| crystal | case | theory | result |
|---|---|---|---|
| aqueous-phase [Cr(C2H8N2)(H2O)4]3+ | octahedral, quartet, ligand bound by 2 amine N; ligand, in any protonation state: ethylenediamine | ωB97M-V/SMD//B3LYP-D4 with no outer waters | IAO net charge q(Cr) 1.55 e; intrinsic atomic orbital charge on the ethylenediamine ligand 0.62 e; average H2O ligand charge (IAO) 0.21 e; highest IAO charge on any H atom 0.454 e; integrated spin density on Cr 3.03 |
| [Cr(NH3)2(OH)(H2O)3]2+ (solvent: water) | octahedral coordination, spin quartet | ωB97M-V/SMD//B3LYP-D4 with no outer waters | IAO net charge q(Cr) 1.51 e; IAO fragment charge averaged over the NH3 ligands 0.27 e; average H2O ligand charge (IAO) 0.17 e; intrinsic atomic orbital (IAO) charge of the hydroxo ligand -0.55 e; highest IAO charge on any H atom 0.445 e; integrated spin density on Cr 2.96 |
| aqueous [CrCl2(OH)(H2O)3] | octahedral, quartet | ωB97M-V/SMD//B3LYP-D4 with no outer waters | IAO net charge q(Cr) 1.39 e; average IAO charge per Cl ligand -0.65 e; intrinsic atomic orbital (IAO) charge of the hydroxo ligand -0.57 e; average H2O ligand charge (IAO) 0.16 e; highest IAO charge on any H atom 0.440 e; integrated spin density on Cr 2.92 |
| aqueous [CrO2(H3SiO4)(OH)] | tetrahedral, singlet, ligand bound by 1 O, protonated at O ×3; ligand, in any protonation state: silicate | ωB97M-V/SMD//B3LYP-D4 with no outer waters | IAO net charge q(Cr) 1.50 e; Σq_IAO over the H3SiO4 ligand -0.34 e; mean intrinsic atomic orbital (IAO) charge per oxo group -0.44 e; intrinsic atomic orbital (IAO) charge of the hydroxo ligand -0.27 e; highest IAO charge on any H atom 0.437 e |